[r2SCAN meta-GGA] Au2ZnAl2 [P-3m1]: magnetic moment = 0.0 μB/atom
[r2SCAN+U] Cs2TlMoF6 [No. 225] (remark: the magnetic order is undecided): magnetic moment = 0.3 μB/atom
[optB86b-vdW] baddeleyite-type niobium(V) oxynitride [No. 14]: magnetic moment = 0.0 μB/atom
[DFT (PBEsol)] Sr8Bi5As [No. 82]: magnetic moment = 0.0 μB/atom
[r2SCAN+U] Cu3V2O8 [P21/c]: magnetic moment = 0.0 μB/atom
[HSE06 hybrid DFT] AgAlSnTe4 [I-4]: magnetic moment = 0.0 μB/atom
[r2SCAN meta-GGA] GdRhTe [No. 216]: magnetic moment = 2.3 μB/atom
[HSE06+D3] karrooite (MgTi2O5) [Cmcm]: magnetic moment = 0.0 μB/atom
[r2SCAN+rVV10] In4AsP3 [I-42m]: magnetic moment = 0.0 μB/atom
[r2SCAN meta-GGA] ZrTi2N [No. 65]: magnetic moment = 0.0 μB/atom
[r2SCAN+U+rVV10] LuCuO3 [Pnma]: magnetic moment = 0.0 μB/atom
[r2SCAN meta-GGA] Mg3ZnN [No. 221]: magnetic moment = 0.0 μB/atom
[r2SCAN+rVV10] Hg3BeS4 [No. 121]: magnetic moment = 0.0 μB/atom
[r2SCAN+rVV10] Ni2MnTe3 [No. 194]: magnetic moment = 0.0 μB/atom
[r2SCAN meta-GGA] Co2Ru [No. 227]: magnetic moment = 1.8 μB/atom
[HSE06 hybrid DFT] AuAlO2 [No. 166]: magnetic moment = 0.0 μB/atom
[r2SCAN meta-GGA] Y3PtAg2 [No. 164]: magnetic moment = 0.0 μB/atom
[r2SCAN meta-GGA] FeNi7 [No. 123]: magnetic moment = 1.0 μB/atom
[r2SCAN meta-GGA] Ni2BiS [P4/nmm]: magnetic moment = 0.0 μB/atom
[HSE06 hybrid DFT] Li4Sn3O8 [No. 166]: magnetic moment = 0.0 μB/atom
[r2SCAN meta-GGA] Bi5In2O12 [No. 12] (remark: the magnetic order is undecided): magnetic moment = 0.1 μB/atom
[r2SCAN meta-GGA] ThZn3 [No. 194]: magnetic moment = 0.0 μB/atom
[r2SCAN meta-GGA] MgCoZn [No. 74]: magnetic moment = 0.0 μB/atom
[r2SCAN meta-GGA] LiAl [Pm-3m]: magnetic moment = 0.0 μB/atom